First-principles data

Task: estimate the rev-vdW-DF2//r2SCAN+rVV10 result for GeH4 adsorbed on silicon (100) surface, 2×1 dimer reconstruction, with one hydrogen atom on each dimer atom (1.18 nm² cell) (remark: not checked against measurements).
Answer: E<sub>ads</sub> of the molecule (negative = bound) -0.20 eV

Task: estimate the LAK on r2SCAN geometries result for an O atom (neighbours In at 2.13 Å (which has 5 O), In at 2.16 Å (5 O), In at 2.17 Å (4 O), In at 2.23 Å (6 O); 3.47 Å from the defect) at an O vacancy (charge +1; the missing O was bonded to 1 In and 2 Zn; nearest metals Zn at 2.0 Å, In at 2.2 Å, Zn at 2.9 Å, Ga at 3.1 Å and Ga at 3.3 Å) in low-density amorphous structure of InGaZnO<sub>4</sub> at 5.24 grams per cubic centimetre (remark: a learned potential made the glass; it may ionize in a larger cell; this form is never the stable one in HSE06).
Answer: N<sub>s</sub>↑ − N<sub>s</sub>↓ in the atom's PAW sphere 0.009 electrons and p-projected spin density integrated over the atomic PAW sphere 0.027 electrons

Task: estimate the HSE06 (partly with r2SCAN force constants) + T-matrix and Boltzmann transport result for Cr<sub>C</sub> in diamond (C) (neutral, 2 unpaired electrons, 1e20 defects/cm³) (remark: the same calculation in r2SCAN missed its lab check; leaves out scattering by the defect's spin or reorientation; from a small supercell, whose images affect the defect strongly).
Answer: κ<sub>L</sub> reduction at room temperature 76 % and excess thermal resistivity at room temperature 1.2 m K/kW

Q: What does HISS give for Li<sub>Zn</sub> in ZnO (zinc oxide) (net spin 1 μB at charge 0 and 0 μB at charge -1) (remark: this level is far from its measurements)?
A: The generalised configuration coordinate offset ΔQ between the 0 and -1 charge states is 3.29 amu^½ Å and the peak atomic displacement for the 0/-1 charge-state pair is 0.38 Å.

Task: estimate the PBE0-D3(BJ)//ωB97X-D3(BJ) result for gaseous Mo(NtBu)Me (name: (tert-butylimido)(methyl)molybdenum) (remark: not checked against measurements).
Answer: ionisation energy (vertical) 7.24 eV, first adiabatic ionization energy 6.32 eV, EA_vert 0.58 eV, adiabatic electron affinity E<sub>ea</sub> 0.65 eV and vertical detachment energy of the anion 0.65 eV

Task: estimate the HSE result for O<sub>i</sub> in tetragonal rutile SnO<sub>2</sub> (charge +1, spin 1/2, about C1 symmetry, nucleus: O with 3 Sn at 2.05 to 2.10 Å, 2.67 Å from the atom with the most spin).
Answer: p-projected spin magnetization within the atom's PAW sphere 0.009 electrons

Task: estimate the r2SCAN with half a core hole result for an O atom (neighbours Ga at 1.86 Å (which has 4 O), Zn at 1.96 Å (4 O), In at 2.08 Å (6 O)) in a-In–Ga–Zn–O with cation ratio In:Ga:Zn = 1:1:2 (defect-free, quenched sample 4, rearranged to a lower form, 1 eV broadening, energy scale calibrated to ZnO's measured peak) (remark: such values missed their lab check; a learned potential made the glass).
Answer: X-ray absorption onset E<sub>onset</sub> at the O K edge (0.25 Mb criterion) 532.15 eV, center of gravity of the O K-edge absorption from 528 to 548 eV 538.70 eV, oxygen K-edge absorption peak energy (1st of 2 peaks) 535.8 eV and O K-edge photoabsorption peak location (no. 2 of 2) 541.8 eV

Task: estimate the r2SCAN on r2SCAN+rVV10 geometries result for reacted SF4 (split into F3S (on Ru) and F (on Ru)) on Ru(0001)-(2×2) with 0.25 ML of O in hcp sites (coverage 0.99 per nm²) (remark: other products may be lower).
Answer: post-adsorption work function φ 5.34 eV

Task: estimate the rev-vdW-DF2 result for SiF(CH<sub>3</sub>)<sub>3</sub>_ads on tungsten (110) (remark: this method missed its lab check on binding energies).
Answer: G<sub>ads</sub> (harmonic), 10 Pa, 200 °C 0.64 eV, G<sub>ads</sub> (harmonic), 10 Pa, 300 °C 0.88 eV and G<sub>ads</sub> (harmonic), 10 Pa, 400 °C 1.11 eV

Task: estimate the r2SCAN on HSE06 geometries result for P on Si's site next to interstitial C in 4H-SiC (space group P63mc) (4H polytype, charge 0, spin 1/2, on the hexagonal site of Si, about Cs symmetry, nucleus: Si with 5 C at 1.86 to 2.21 Å, 2.21 Å from the atom with the most spin, mean of 2 alike) (remark: the isotropic part lacks core polarization).
Answer: A<sub>iso</sub>(²⁹Si) -46.7 MHz and anisotropic HF interaction constant b for ²⁹Si (defined by A∥ = a + 2b) -3.12 MHz

Task: estimate the a collision-limit estimate on r2SCAN-D4//PBE0-D3(BJ) result for the gas-phase reaction InCl3(py) → InCl3 + pyridine (py: pyridine) (remark: not checked against measurements).
Answer: log₁₀ of the upper-bound high-pressure-limit rate coefficient in s⁻¹ at 200 °C 2.9, log₁₀ of the upper-bound high-pressure-limit rate coefficient in s⁻¹ at 300 °C 5.6 and log₁₀ of the upper-bound high-pressure-limit rate coefficient in s⁻¹ at 400 °C 7.4

Q: What does TASK give for Sc3MgRu2 (space group P4/mmm) (remark: not checked against measurements)?
A: The resistivity–mean free path product for transport along a, constant-λ approximation is 12.6 ×10⁻¹⁶ Ω m², the (ρ₀λ)_c, constant mean free path is 12.5 ×10⁻¹⁶ Ω m² and the (ρ₀λ)_avg, average over transport directions, constant mean free path is 12.6 ×10⁻¹⁶ Ω m².